Calculated properties

MnAu7In2Sb2 (I4/mmm), neutral In vacancy, 24-atom cell | r2SCAN meta-GGA (remark: not the ground state) | mean outward shift of the defect site's first shell of neighbours: 0.076 Å | largest shift of a host atom: 0.358 Å
Cu2 Ga2 Mg1 Sr1 (P-3m1) | PET-MAD-S 1.6 (machine-learned potential) | lowest optical phonon at the zone centre (negative if imaginary): 82.84 cm⁻¹